Formula & Symmetry & System & Method & Remark & Result \\
\hline
In2La4O & No. 139 & - & r²SCAN & - & ρ_calc 6.275 g cm⁻³; mean nearest-neighbour (NN) spacing 2.866 Å; cell parameter a 4.928 Å; c 17.46 Å; mean interatomic distance between indium and its 9 nearest neighbouring atoms 3.468 Å \\
Sn5InAu3Ni3 & No. 156 & neutral gold antisite on the nickel site (site 2 of 3), 36-atom cell & HSE & - & density of states N(E) averaged over approximately EF ± 0.4 eV 0.331 states/eV per atom \\
AlY & - & (001)-oriented film, about 11 Å thick, with Ga for the outermost Al & DFT-LDA & - & density of states N(E) averaged over approximately EF ± 0.2 eV 0.835 states/eV per atom \\
PtCoIr2 & No. 160 & (11-20) surface plane, 6.7 Å film & GGA-PBEsol & - & surface energy σ 2.88 J/m^2 \\
Chevrel-phase Mo3Te4 & - & cadmium substituting for molybdenum, 1 in 12 & GGA-PBEsol & - & ΔE_sub 1.46 eV \\
Al5Pt2Nb & No. 69 & - & r²SCAN & - & cell volume per atom 15.3 Å3/atom \\
CsSnSb & P63mc & - & HSE12s & - & calculated band gap Eg 0.52 eV \\
WMnGa2O8 & No. 65 & neutral native oxygen interstitial, 24-atom cell, from the pure elements & r2SCAN+rVV10 & doubtful: it includes the strain energy of another functional's geometry & formation energy E_f 2.13 eV \\
TiRuAgAl & I-4m2 & (100) surface, 5.6 Å film & HSEsol & doubtful: it includes the strain energy of another functional's geometry & surface energy σ 2.08 J/m^2 \\
BiLa3S2 & No. 164 & (11-20) surface plane, 6.4 Å film & PET-OMAD-S (machine-learned potential) & - & surface energy σ 0.75 J/m^2 \\
VMg2O3 & No. 71 & neutral missing oxygen atom (site 2 of 2), 48-atom cell & GGA-PBEsol & - & cell spin magnetic moment 0.000 μ_B; largest on-site spin moment 2.058 μ_B \\
Ge2Si5 & No. 119 & tin substituting for germanium (site 2 of 2), 25% Sn & HSE & - & cell parameter a 3.934 Å; c 39.00 Å; average of the 4 shortest interatomic distances from the doping site 2.555 Å; relative variation of the volume per atom 3.409 % \\
Sn2HfS3Se3 & No. 146 & two-dimensional structure, 2 layers & DFT-LDA & doubtful & electron affinity 5.88 eV \\
SnPb4S4Se & No. 5 & aluminum substituting for tin, 1 in 5 & r²SCAN & - & cell parameter a 7.300 Å; cell length b 21.38 Å; c 4.190 Å; average of the 6 shortest interatomic distances from the doping site 2.506 Å \\
In2SrO4 & No. 11 & - & HSE & - & median optical transition energy 10.35 eV \\
Ag2ZnGeSe3Te & Amm2 & - & DFT-LDA & doubtful: it includes the strain energy of another functional's geometry & formation enthalpy -0.08 eV/atom \\
Ta3CN2 & P-6m2 & H substituting for N (site 1 of 2), 1 in 16 & GGA-PBEsol & - & ΔE_sub 4.07 eV \\
Cr2LaSi2C & No. 123 & neutral silicon antisite on the chromium site, 24-atom cell & r²SCAN & doubtful: the cells may be in different spin or electronic states, so their differences needn't come from the stated change & density of states N(E) averaged over approximately EF ± 0.4 eV 0.480 states/eV per atom \\
Ga3InSe4 & - & silicon substituting for gallium (site 1 of 3) in a sheet, 5.56% Si & r²SCAN & - & thickness between the outermost atoms 5.054 Å; average of the 4 shortest interatomic distances from the doping site 2.417 Å; relative change in area per atom 0.657 % \\
SnIn5As3Te & No. 1 & - & GGA-PBEsol & - & formation enthalpy -0.14 eV/atom \\
Si2GeC2 & No. 8 & - & GGA-PBEsol & - & formation enthalpy 0.11 eV/atom \\
LaCoSi3 & I4mm & (100) surface, 8.3 Å film & r²SCAN & - & density of states N(E) averaged over approximately EF ± 0.2 eV 0.500 states/eV per atom \\
Bi4Au3La3 & No. 220 & selenium substituting for bismuth, 1 in 16 & r²SCAN & - & cell parameter a 10.39 Å; average of the 3 shortest interatomic distances from the doping site 2.951 Å; relative variation of the volume per atom -0.254 % \\
NbTaLa2O8 & No. 5 & - & HSE & doubtful & effective mass of electrons 1.14 m0 \\